Task: estimate the r2SCAN meta-GGA result for Ta2NbW3 (Cmmm) (+2% biaxial strain in the (001) plane, other dimensions held).
Answer: density of states within about 0.2 eV of the Fermi level 0.758 states/eV per atom, energy relative to the unstrained cell 21.37 meV/atom and mean in-plane stress, positive in tension 9.834 GPa

Task: estimate the DFT (PBE) result for Ni2CuAl3 (P4mm) (+2.4% uniaxial strain along [001]).
Answer: density of states within about 0.2 eV of the Fermi level 0.347 states/eV per atom